Computed values

According to transition-state theory on ωB97M-V//r2SCAN+rVV10 with a CCSD(T) cluster correction, the reaction O-SiMe2(NMe2)* + H2O2 → O-SiMe2(OOH)* + HNMe2 (co-reactant's ligand exchange; following O-H* + SiMe2(NMe2)2 → O-SiMe2(NMe2)* + HNMe2; the grafted Si is bonded to one O of the surface) on α-cristobalite SiO2(101) with 4.9 single silanols per nm² (1.63 nm² cell) (remark: r2SCAN+rVV10 missed its lab check on barriers; a higher saddle may lie on the way; a lower path may exist) has a base-10 logarithm of the rate constant (s⁻¹) at 100 °C, with the adsorbed state as the initial state of 0.3, a base-10 logarithm of the rate constant (s⁻¹) at 200 °C, with the adsorbed state as the initial state of 2.8, a base-10 logarithm of the rate constant (s⁻¹) at 300 °C, with the adsorbed state as the initial state of 4.5 and a base-10 logarithm of the rate constant (s⁻¹) at 400 °C, with the adsorbed state as the initial state of 5.7.